{"compound": "bare (111) face of copper", "system": "reaction SiPh(OMe)3 → SiPh(OMe)2* + OMe* (SiPh(OMe)3 = trimethoxy(phenyl)silane), A = 1.48 nm², P = 10 Pa", "method": "transition-state theory on r²SCAN+rVV10", "remark": "this method missed its lab check on sticking probabilities", "log10 of the frequency factor for reaction of the adsorbed molecule in s⁻¹ at 250 °C": 12.1, "base-10 logarithm of the unimolecular rate constant from the adsorbed state in s⁻¹ at 250 °C": 1.2}
{"compound": "HfO2", "space_group": "Pca21", "system": "C on O's site, charge +1, spin 1/2, on the O site with 4 Hf at a mean 2.18 Å, about C1 symmetry", "method": "HSE06", "remark": "the electron may be partly the host's own", "total net spin on carbon atoms [electrons]": 0.65, "total net spin on hafnium atoms [electrons]": 0.11, "total net spin on oxygen atoms [electrons]": 0.25}
{"compound": "SiO2", "space_group": "P3121", "system": "α-quartz structure, in biaxial tension in (11-20), equal strains in the plane, free along its normal", "method": "r2SCAN", "remark": "past the first instability in r2SCAN", "mean in-plane true stress σ∥ (biaxial ε = 26%) [GPa]": 43.4, "mean in-plane true stress σ∥ (biaxial ε = 26.5%) [GPa]": 43.5}
{"compound": "TiN (100), bare", "system": "MoCl5 adsorbed on a full inhibitor layer of hexafluoroacetylacetone (enol) (bound by Hhfac → C5HO2F6* + ½ H2; 2.8 per nm²), lateral cell area: 1.78 nm²", "method": "rev-vdW-DF2//r²SCAN+rVV10", "remark": "not checked against measurements; the adsorbed precursor is ionized, so this holds only at about one per cell", "energy change on adsorption of the intact molecule (negative if bound) [eV]": -0.60}
{"compound": "CCHCHCHC(C)CHC(a) → CCHC(C)CHCCHC(a) + H(a) on the Ru(10-11) facet", "method": "harmonic transition-state theory on r²SCAN+rVV10//rev-vdW-DF2", "remark": "the same calculation in rev-vdW-DF2 missed its lab check on barriers", "log10 of the forward rate constant in s⁻¹ at 200 °C": 5.4, "log10 of the forward rate constant in s⁻¹ at 300 °C": 6.8, "log10 of the forward rate constant in s⁻¹ at 400 °C": 7.8, "lg(k_rev/s⁻¹) at 300 °C, site-normalised, unit coverages": 1.6}
{"compound": "adsorbate-free Ir (111) facet", "system": "O atom (bonded to C and Al, and to Ir of the surface) of intact adsorbed AlMe2(OiPr), adsorbed at a surface density of 0.98 × 10¹⁴ per cm²", "method": "r²SCAN ΔSCF on r²SCAN+rVV10 geometries", "remark": "its lab check passed, but had no case like this; partly dissociated, with a bond stretched by over 18%", "O 1s core-level binding energy relative to EF (calibrated against one experimental peak) [eV]": 531.03}
{"compound": "diamond cubic Si", "space_group": "Fd-3m", "system": "Mn on Si's site, charge -2, spin 5/2, about Td symmetry, nucleus: Si with 4 Si at 2.35 to 2.36 Å, 7.71 Å from the atom with the most spin, mean of 12 alike", "method": "HSE06", "remark": "the isotropic part lacks core polarization", "Fermi-contact hyperfine coupling a for silicon-29 [MHz]": -0.53, "anisotropic part b of the silicon-29 hyperfine interaction (where A∥ = a + 2b) [MHz]": -0.10}
{"compound": "MoO2(NH)(ad) → MoO(OH)N(ad) step on the Mo/N termination of β-Mo2N(001)", "method": "harmonic transition-state theory on r²SCAN+rVV10//rev-vdW-DF2", "remark": "the same calculation in rev-vdW-DF2 missed its lab check on barriers", "log10 of the forward rate constant in s⁻¹ at 200 °C": -5.5, "log10 of the forward rate constant in s⁻¹ at 300 °C": -2.3, "log10 of the forward rate constant in s⁻¹ at 400 °C": -0.1, "log10(k_rev/s⁻¹) at 300 °C": 0.6}
{"compound": "surface reaction cyclo[CH(SiCl2)CHCHCHCH](ads) → cyclo[CH(SiCl)CHCHCHCH](ads) + Cl(ads) on MnP-type RhSi(011) (Si termination, b < a < c setting)", "method": "optB88-vdW//rev-vdW-DF2", "remark": "not checked against measurements", "reaction energy at infinite separation of the adsorbed species [eV]": 0.10}
{"compound": "amorphous In-Ga-Zn oxide (In:Ga:Zn = 1:1:2)", "system": "O atom (bonded to 1 In and 2 Ga; 3.03 Å from the defect) at an O vacancy holding one H (charge -1; as H on metal; the missing O was bonded to 2 Ga and 1 Zn; nearest metals Ga at 1.6 Å, Zn at 2.0 Å, In at 3.0 Å, Zn at 3.2 Å and Zn at 3.4 Å)", "method": "r2SCAN", "remark": "not checked against measurements; a learned potential made the glass; it may ionize in a larger cell; metals trap two of the electrons, and in HSE06 such forms are almost never as stable as charge +1; includes a lasting rearrangement of the glass; without the cell's charged background, about 0.2 eV higher per unit of positive charge; with the core hole its sign may differ", "initial-state O 1s core-level binding energy shift relative to the O average in the defect-free film [eV]": 0.10, "initial-state oxygen 1s core-electron binding energy minus that of the same atom without the defect [eV]": 0.18}
{"compound": "the gas-phase silylation IrCl(CO)3 + SiH4 → Ir(SiH3)(CO)3 + HCl", "method": "ωB97X-D3(BJ)", "r(Ir–Cl) of the reacting bond in the first reactant [Å]": 2.33, "Mayer bond order of the reacting Ir-Cl bond in the first reactant": 0.75, "Hirshfeld charge of Ir in the first reactant [e]": 0.00, "reacting H-Si bond distance in reactant 2 [Å]": 1.48, "BO_Mayer(H–Si) of the reacting bond in reactant 2": 0.96}
{"compound": "Pd3Sr2P3", "space_group": "Immm", "system": "relaxed using the r2SCAN functional, a the shortest axis and c the longest", "method": "r²SCAN + SOC", "ρ₀λ product along a (constant mean free path approximation) [×10⁻¹⁶ Ω m²]": 21.3, "(ρ₀λ)_b, constant mean free path [×10⁻¹⁶ Ω m²]": 22.8, "(ρ₀λ)_c, constant mean free path [×10⁻¹⁶ Ω m²]": 69.4, "ρ0λ from the directionally averaged conductivity in the constant-mean-free-path approximation [×10⁻¹⁶ Ω m²]": 28.5}
{"compound": "the reaction Al(CH3CH(CH2)CH3)2* + IrCl(CO)3* → Al(CH3CH(CH2)CH3)2Cl* + Ir(CO)3* on Al/Ir-terminated IrAl(110)", "method": "rev-vdW-DF2", "remark": "this method puts whole depositions too far uphill; an adsorbate has partly split", "reaction energy at infinite separation of the adsorbed species [eV]": -0.69}
{"compound": "InGaZnO4", "space_group": "P2/m", "system": "Ga on Zn's site next to interstitial O, Ga and Zn ordered in rows, charge 0, spin 1/2, about C1 symmetry, nucleus: O with 2 Ga at 1.82 to 1.88 Å and 1 Zn at 2.05 Å, 2.42 Å from the atom with the most spin", "method": "r²SCAN on HSE06 geometries", "remark": "this charge is never the stable one; in a test radical the isotropic part was over 25% off the all-electron value", "Fermi contact hyperfine coupling a_iso of ¹⁷O [MHz]": -25.7, "anisotropic part b of the ¹⁷O hyperfine interaction (A∥ = a_iso + 2b) [MHz]": -6.52}
{"compound": "TiSi2", "space_group": "Cmcm", "system": "randomly placed Si atoms on Ti sites, 3.0 per 100 lattice sites, or 9% of the Ti sites", "method": "r²SCAN on PBEsol geometries", "remark": "many defects may have changed form on relaxing", "approximate Ti share of the projected DOS at the Fermi level [%]": 79, "approximate Si share of the projected DOS at the Fermi level [%]": 21}
{"compound": "2H-WSe2", "system": "(V_W + V_Se) complex, 2H, expt. lattice, 0 charge state", "method": "r2SCAN", "remark": "such values missed their lab check, which had only other elements", "initial-state Se 3d core-level binding energy shift relative to the pristine crystal for an atom 0.2 Å from the defect center [eV]": 0.27, "W 4f ΔBE (initial state, defective minus perfect crystal, 2-atom average at 2.3 Å from the defect center) [eV]": 0.09, "Se 3d ΔBE (initial state, defective minus perfect crystal, 2-atom average at 3.2 Å from the defect center) [eV]": -0.66, "Se 3d ΔBE (initial state, defective minus perfect crystal, 2-atom average at 3.3 Å from the defect center) [eV]": -0.69, "initial-state W 4f core-level binding energy shift relative to the pristine crystal for an atom 3.6 Å from the defect center [eV]": 0.14, "Se 3d ΔBE (initial state, defective minus perfect crystal, 4-atom average at 3.6 Å from the defect center) [eV]": 0.01}